compound, system, functional, remark, ΔE_bulk of the parent crystal at the same strain vs. the strain-free m-phase (P21/c) [meV per cation]
unsupported (001) nanosheet comprising 6 cationic layers of orthorhombic Pca21-HfO₂, "polar axis c, at -1.5% biaxial strain, bare, faces named by its polarization as cut", r2SCAN on r2SCAN+rVV10 geometries, not checked against measurements, 93.3